Calculated properties

We ran optB88-vdW//rev-vdW-DF2 on the reaction SiH2I2* → SiHI2* + H* on Si-terminated NbSi2(10-12) (remark: the same calculation in rev-vdW-DF2 missed its lab check; it probably has a faster way to split; no saddle, as the path falls straight to the products; further bonds break past the saddle) and found that its E$_{max}$ of the proposed path vs. gas-phase reactant is -1.13 eV.
We ran ωB97X-D3(BJ) on the transition state of the gas-phase silylation CoCp2 + SiH4 → Co(SiH3)Cp + CpH (along the doublet reaction coordinate) and found that its length of the developing hydrogen–carbon bond is 1.52 Å and its Mayer bond order of the developing hydrogen–carbon bond is 0.40.
We ran r2SCAN+rVV10 on the reaction Ru(dmbd)(CO)3 → RuC9H10O3(NH2)* (in which the surface's Si-N bond parts, with what it took from the surface in brackets; Ru(dmbd)(CO)3 = tricarbonyl(2,3-dimethylbutadiene)ruthenium) at a full inhibitor layer of acetylacetone (enol) (bound by Hacac + NH2* → C5H7O2* + NH3; 3.4 per nm²) on a-Si$_{3}$N$_{4}$ slab terminated by NH$_{2}$ (4.3 nm⁻²) and NH (4.3 nm⁻²) (1.16 nm² surface unit cell) (remark: not checked against measurements; from a constrained structure, not a true saddle; its edge-sharing tetrahedra may be unusually reactive; one patch of a glass that a learned potential made; other bonds change too; the slab has a lower form) and found that its saddle-point energy relative to the isolated reactants is 3.36 eV, its E$_{TS}$ − E$_{IS}$, with the adsorbed state as initial state (IS) is 3.95 eV and its transition-state energy difference between the inhibited and uninhibited surfaces (inhibited − uninhibited, each at its best site) is 2.36 eV.
We ran r2SCAN on r2SCAN+rVV10 geometries on a C atom (in C5H7O2; bonded to H and 2 C) of reacted acetylacetone (enol) (split into C5H7O2 (on Zr) and H (on O)) on clean (-111)-oriented monoclinic ZrO$_{2}$ surface (0.75 nm⁻² coverage) (remark: other products may be lower) and found that its ground-state q$_{Bader}$(C) is 0.14 e, its Bader charge on C in the core-hole state, including the charge of the hole is -1.25 e and its Bader electrons gained by the adsorbate upon core-hole creation (overestimates the charge transfer) is 0.17.
We ran r²SCAN on an O atom (bonded to 4 Zn; 3.00 Å from the defect) at an O vacancy holding one H (charge -1; as H on metal; the missing O was bonded to 1 Ga and 2 Zn; nearest metals Zn at 1.6 Å, Zn at 1.7 Å, Zn at 2.1 Å, Zn at 2.2 Å and Zn at 3.3 Å) in amorphous 1:1:4 indium-gallium-zinc oxide (remark: not checked against measurements; a learned potential made the glass; it may ionize in a larger cell; metals trap two of the electrons, and in HSE06 such forms are almost never as stable as charge +1; includes a lasting rearrangement of the glass; without the cell's charged background, about 0.2 eV higher per unit of positive charge; with the core hole its sign may differ) and found that its initial-state ΔBE(O 1s) vs. the O mean in the defect-free film is -0.07 eV and its initial-state ΔBE(O 1s) vs. the same atom without the defect is -0.07 eV.
We ran RPBE//r2SCAN+rVV10 on the reaction NH3(g) + H* → NH2* + H2(g) (exchange with a surface group; the two bonds swap partners) at a surface Si atom at a step's edge on stepped H-terminated 4H-SiC(000-1) surface with bilayer-high steps (surface cell area 2.62 nm²) (remark: not checked against measurements) and found that its precursor-state adsorption energy before reaction (negative = bound) is 0.03 eV, its energy of the separated products relative to the separated reactants is 0.00 eV, its E$_{rxn}$ with the gaseous product still adsorbed, relative to the separated reactants is 0.03 eV and its energy needed to release the adsorbed product into the gas phase is -0.03 eV.
When an In atom (with a share of the trapped electrons; neighbours O at 2.06, 2.22, 2.28 and 2.31 Å; nearest metal Ga at 2.62 Å; 1.58 Å from the defect) at an O vacancy (charge 0; the missing O was bonded to 2 In and 2 Ga; nearest metals In at 1.6 Å, Ga at 2.0 Å, Ga at 2.4 Å, In at 2.6 Å and Zn at 2.9 Å) in amorphous InGaZnO$_{4}$ (a-InGaZnO$_{4}$) is calculated with HSE06 on r2SCAN geometries (remark: such values missed their lab check, which had only other elements; a learned potential made the glass), the ¹¹⁵In C_Q is -365 MHz and the electric-field-gradient (EFG) asymmetry η is 0.24.
When gaseous WMe3 (name: trimethyltungsten) is calculated with ωB97X-D3(BJ), the q$_{Hirshfeld}$(W) is 0.45 e, the charge per CH3 ligand (Hirshfeld) is -0.15 e, the W Hirshfeld spin population is 2.73 and the sum of Hirshfeld atomic spin populations within each CH3 ligand is 0.09.
When polar orthorhombic (Pca21) ZrO2 with La on 3.12% of the cation sites and Ta on 3.12% of the cation sites (stress-free, one quasi-random Zr30LaTaO64 cell, uniform polarization reversal through the tetragonal structure) is calculated with r2SCAN+rVV10 (remark: this method missed its lab check; real films switch at far lower fields), the intrinsic switching field from the maximum slope of the energy path, forward is 10.1 MV/cm and the intrinsic coercive field from the maximum slope of the switching path, backward is 9.9 MV/cm.
We ran harmonic transition-state theory on RPBE//rev-vdW-DF2 on Rh(C$_{2}$H$_{5}$)F$_{3}$(ads) → Rh(C$_{2}$H$_{5}$)F$_{2}$(ads) + F(ads) on RhAl(110) with mixed Al/Rh termination and found that its log10 k$_{fwd}$ (s⁻¹) at 200 °C is 11.8, its log10 k$_{fwd}$ (s⁻¹) at 300 °C is 12.2, its log10 k$_{fwd}$ (s⁻¹) at 400 °C is 12.4 and its log10 of the reverse rate coefficient in s⁻¹ per surface site at 300 °C, for unit coverages of the reacting species is 6.9.
We ran LAK on Heusler InNi$_{2}$Mg (#225) (remark: not checked against measurements) and found that its G/A (ballistic) across (001) is 0.940 ×10¹⁵ S/m², its G/A (ballistic) across (110) is 0.976 ×10¹⁵ S/m², its G/A (ballistic) across (111) is 1.02 ×10¹⁵ S/m² and its average Sharvin conductance per unit area over all plane orientations is 0.979 ×10¹⁵ S/m².
When the bimolecular gas-phase exchange ZrF$_{4}$ + Si$_{2}$H$_{6}$ → ZrHF$_{3}$ + SiH$_{3}$SiH$_{2}$F is calculated with PBE0-D3(BJ)//ωB97X-D3(BJ) (remark: not checked against measurements; the saddle lies below the separated products), the ΔH‡(298 K) relative to separated reactants on the singlet surface is 91.5 kJ mol⁻¹.